W<sub>i</sub> in c-BP (neutral charge state) was studied in r2SCAN (remark: rough, as a distortion around the defect is nearly unstable; its structure depends on the supercell's size), where its stretching force constant between W and B (the nearest B) equals 11.7 eV/Å², its stretching force constant between W and B (the 2nd to 4th nearest B) equals 10.0 eV/Å², its stretching force constant between W and P (the 3 nearest P) equals 9.4 eV/Å² and its stretching force constant between W and P (the 4th to 6th nearest P) equals 9.1 eV/Å².